{"formula": "calcium gallium oxide (Ca3Ga2O6)", "sg": "#139", "xc": "hybrid DFT (HSE06)", "computed smallest valence-to-conduction band gap at the same k-point [eV]": 4.170}
{"formula": "C1 N1 S1 Tl1 (010) surface", "sg": "#57", "case": "16.7 Å thick film", "xc": "hybrid DFT (HSE06)", "computed smallest valence-to-conduction band gap at the same k-point [eV]": 3.178}
{"formula": "magnesium mercury sulfide (MgHgS2)", "sg": "#26", "xc": "HSEsol", "computed smallest valence-to-conduction band gap at the same k-point [eV]": 2.098}
{"formula": "imiterite Ag2HgS2 (010) surface", "case": "11.8 Å thick film", "xc": "HSEsol", "computed smallest valence-to-conduction band gap at the same k-point [eV]": 1.621}
{"formula": "lead tin telluride (PbSn2Te3)", "sg": "#71", "case": "(010) facet, 6.3 Å thick film", "xc": "HISS+SOC", "computed smallest valence-to-conduction band gap at the same k-point [eV]": 0.833}
{"formula": "sodium carbodiimide (010) surface", "sg": "#12", "case": "19.8 Å thick film", "xc": "hybrid DFT (HSE06)", "computed smallest valence-to-conduction band gap at the same k-point [eV]": 3.972}
{"formula": "LiAgMoO4", "sg": "I-4", "case": "(100) surface, 7.6 Å film", "xc": "DFT (PBEsol)", "computed smallest valence-to-conduction band gap at the same k-point [eV]": 2.876}
{"formula": "aluminum orthoniobate", "sg": "#13", "xc": "hybrid DFT (HSE06)", "computed smallest valence-to-conduction band gap at the same k-point [eV]": 5.016}
{"formula": "potassium calcium tin sulfide (K2CaSn2S4)", "sg": "#12", "case": "(010) facet, 6.0 Å thick film", "xc": "N12-SX", "computed smallest valence-to-conduction band gap at the same k-point [eV]": 2.737}
{"formula": "O7 Se1 Te2", "sg": "#31", "case": "2D form, 1 layer thick", "xc": "rVV10", "computed smallest valence-to-conduction band gap at the same k-point [eV]": 3.068}
{"formula": "calcium niobium nitride (Ca2NbN3)", "sg": "#15", "case": "(001) facet, 10.5 Å thick film", "xc": "hybrid DFT (HSE06)", "computed smallest valence-to-conduction band gap at the same k-point [eV]": 2.623}
{"formula": "rubidium beryllium phosphide (Rb4BeP2)", "case": "(11-20) surface slab, thickness ≈ 9 Å, indices referred to the ordered cell", "xc": "HSEsol", "computed smallest valence-to-conduction band gap at the same k-point [eV]": 0.827}